Calculated properties

Compound & System & Method & Remark & Result \\
\hline
H-capped (001) face of silicon with 2×1 periodicity & loss peak (mostly the Si-H stretch of SiH2 bonded to two Si; the lower in wavenumber of 2 such) in the infrared difference spectrum (after less before, reacting groups only, field normal to the surface, 20 cm-1 line width) of the step H* + H* → H2(g) (with both atoms from the first of two neighbouring top atoms that aren't dimerised (SiH-H and GeH-H); each site atom also has an outer H), 2.4 nm² cell & r²SCAN+rVV10 & not checked against measurements; the product may have lower forms & infrared intensity lost (per cell, as that of one line of the same height) 4.3 km/mol \\
Al(CH$_3$CH(CH$_2$)CH$_3$)3 adspecies on the (110) surface of Al/Ru-terminated RuAl & - & detailed balance with unit sticking on rev-vdW-DF2 & this method missed its lab check on binding energies & log10 of the desorption rate constant in s⁻¹ (200 °C) -8.9; log10 of the desorption rate constant in s⁻¹ (300 °C) -3.8; log10 of the desorption rate constant in s⁻¹ (400 °C) -0.3 \\
monoclinic HfO$_2$ & vacancy-W pair (VO–WHf), on the O site with 3 Hf neighbours at a mean 2.08 Å, net spin 1 μB at charge +3 and 2 μB at charge +2 & HSE06 & the spin is unsure; the pair isn't bound at some charges; such energies were too low in their lab check & vertical emission energy if radiative (electron capture at charge +3) 1.77 eV; vertical photoionization energy (electron release from charge +2) 3.87 eV \\
aqueous oxidation of the Si-Si bond of Si(OH)3-SiH2CH3 (a cluster model of carbon-doped silicon) by H2O2 & 3 further explicit waters, etchant at 1 mol/L, an alternative to the lowest path found, multistep oxidation & r²SCAN-D4/SMD//B3LYP-D4 & this method missed its lab check & Gibbs energy barrier at 25 °C (largest rise from the reactants or any minimum reached first) 66.6 kJ/mol \\
non-crystalline Ga$_2$O$_3$ & O atom (neighbours Ga at 1.85 Å (which has 5 O), Ga at 1.89 Å (5 O), Ga at 1.97 Å (4 O); 2.64 Å from the defect) at interstitial H (charge -1; as H on metal; nearest metals Ga at 1.6 Å, Ga at 2.5 Å, Ga at 3.0 Å, Ga at 3.2 Å and Ga at 3.3 Å) & LAK ΔSCF on r²SCAN geometries & not checked against measurements; a learned potential made the glass; usually not the lowest form at this charge; includes a lasting rearrangement of the glass; without the cell's charged background, about 0.2 eV higher per unit of positive charge & core-level O 1s binding-energy shift (relative to its element's mean in the defect-free film) -0.55 eV \\
the reaction N2H4* → NH2NH* + H* on Rh(111) precovered with 9.9 CO per nm² & 1.01 nm² cell & r²SCAN+rVV10//rev-vdW-DF2 & not checked against measurements; the slab's lower magnetic state isn't used & reaction energy (each species adsorbed separately) 0.29 eV \\
α-Al$_2$O$_3$ & H-Zr pair ($\mathrm{H_{i}}$–$\mathrm{Zr_{Al}}$), charge -1, spin 1/2, about C1 symmetry, nucleus: Zr with 1 H at 1.77 Å and 6 O at 2.07 to 2.22 Å, part of the defect and with the most spin & HSE06 & hardly checked against measurements for such a metal; the orbital term is left out, and may be large; the isotropic part lacks core polarization & axial ⁹¹Zr hyperfine coupling b (A∥ = a + 2b) 25.0 MHz \\
hydroxylated monoclinic ZrO$_2$ ($\bar{1}$11) facet with 4.5 μ-OH groups per nm² & surface Zr atom (bonded to 6 O and H; 1.8 Å below the adsorbate-free surface's top heavy atom) beside intact adsorbed SiH2(NEt2)2, coverage 0.75 per nm² & r²SCAN+rVV10 & a bond of the surface opens & shortest bond length Zr-O 2.07 Å; longest bond length Zr-O 2.17 Å; bond length Zr-H 2.18 Å \\
intermediate in the aqueous cleavage of the Ge-Ge bond of GeH2-Ge on an edge of a ten-atom cage cut from germanium and capped with H, as on a (100) face (a cluster model of germanium) by HF2⁻ & 3 further explicit waters, etchant at 1 mol/L, direct path with no adduct; at this point: with the bond broken and a new group on the center & ωB97M-V/SMD//B3LYP-D4 & - & Ge-Ge Wiberg bond order (bond to the leaving group) 0.08; intrinsic atomic orbital charge on the central Ge 0.67 e; intrinsic atomic orbital charge on the leaving Ge -0.31 e; Ge-F Wiberg bond order (new bond) 0.48 \\
amorphous Ga-Zn-O with Ga:Zn = 1:5 & Zn atom (bonded to 4 O; 3.11 Å from the defect) at an O vacancy (charge +2; the missing O was bonded to 5 Zn; nearest metals Zn at 2.3 Å, Zn at 2.3 Å, Zn at 2.4 Å, Zn at 2.6 Å and Zn at 2.7 Å) & HSE06 on r²SCAN geometries & such values missed their lab check; a learned potential made the glass; includes a lasting rearrangement of the glass & quadrupole coupling C_Q of ⁶⁷Zn 13.1 MHz \\
the aqueous cleavage of the Ga-O bond of Ga(OH)2(H2O)-OSn(OH)3 (a cluster model of an oxide of In, Ga, Zn or Sn, such as IGZO or ITO) by acid hydrolysis with H3O⁺ & 3 further explicit waters, etchant at 1 mol/L, hydrolysis & B3LYP-D4/C-PCM & this method missed its lab check; a structure keeps a stray imaginary mode; the metal has fewer neighbors than in many solids, so may react far more easily than its film; the metal may hold too few waters; ωB97M-V's barriers on metals are below measured ones; forms with a further bridge, which can be much lower, were left out & Gibbs energy rise at 25 °C (between the two points that set ωB97M-V's barrier) 51.9 kJ/mol \\
TiI4* → TiI3* + I* on Ti-precovered, Al-terminated Al3Ti(110) (17.9 Ti/nm²) & 1.4 nm² surface supercell & optB88-vdW//rev-vdW-DF2 & the same calculation in rev-vdW-DF2 missed its lab check on clean surfaces' barriers; the program warned about an electronic state; it may split as it lands & activation barrier from the adsorbed reactant 0.02 eV \\